Calculated properties

With r2SCAN on HSE06 geometries, we obtain for a S–Ga defect pair (S_O–Ga_Si) in alpha-quartz silica in P3221, trigonal (charge +2, spin 1/2, about C1 symmetry, nucleus: S with 1 O at 1.58 Å and 1 Si at 2.35 Å, part of the defect and with the most spin) (remark: the isotropic part lacks core polarization) a ³³S hfcc a_iso of 73.4 MHz and a dipolar part T of the ³³S hyperfine tensor (A∥ = A_iso + 2T) of 77.8 MHz.

With HSE06, we obtain for a C–S defect pair (C_i–S_C) in 4H-silicon carbide (4H polytype, charge +1, spin 1/2, on the hexagonal site of C, about C1 symmetry, nucleus: S with 4 Si at 2.14 to 2.20 Å, part of the defect, 2.68 Å from the atom with the most spin) (remark: the isotropic part lacks core polarization) a ³³S hfcc a_iso of 23.2 MHz and a dipolar part T of the ³³S hyperfine tensor (A∥ = A_iso + 2T) of 1.72 MHz.

Calculations on a H–S defect pair (H_i–S_C) in C (carbon) in Fd-3m, cubic (charge 0, spin 1/2, about Cs symmetry, nucleus: S with 1 H at 1.28 Å and 4 C at 1.71 to 1.78 Å, part of the defect and with the most spin) with DD-PBE0 on HSE06 geometries (remark: the isotropic part lacks core polarization) yield a ³³S hfcc a_iso of 85.8 MHz and a dipolar part T of the ³³S hyperfine tensor (A∥ = A_iso + 2T) of 25.2 MHz.